formula; space group; system; functional; remark; calculated minimum direct band gap [eV]
Nb1 O4 Rh1; #13; -; HISS; -; 3.154
MgZn4Se4Te; Imm2; (010) surface, 8.2 Å film; HSE12; -; 2.909
Al1 As1 In4 P4; #119; (100)-oriented surface, t_film = 8.3 Å; HSE06; -; 1.949
Bi1 Cs1 Na2; #225; -; WC; doubtful: the gap is so narrow that the bands may be crossed or inverted; 0.058
Pb4 S3 Se1; #11; -; HISS+SOC; -; 0.432
Hf1 Se6 Sn2; #162; nanosheet, thickness 1 layer; HSE06+D3; -; 1.452
ytterbium dibromide (YbBr2); #60; (010)-oriented surface, t_film = 8.1 Å; HSE12s; -; 4.033
CsAuTeSe2; C2/c; (001) surface, 10.9 Å film; HSE06; -; 2.326
Se5 Tl2; -; (010) surface slab, about 12 Å thick, with sulfur in place of the outermost selenium; HISS+SOC; -; 1.303
O7 Sc2 Zr2; #12; (010)-oriented surface, t_film = 13.3 Å; HSE06; -; 5.538
Cd4 Se1 Te4 Zn1; #8; (010)-oriented surface, t_film = 6.7 Å; HSE06; -; 2.309
Mg1 Rb1 Sb1; #129; -; r2SCAN; -; 1.560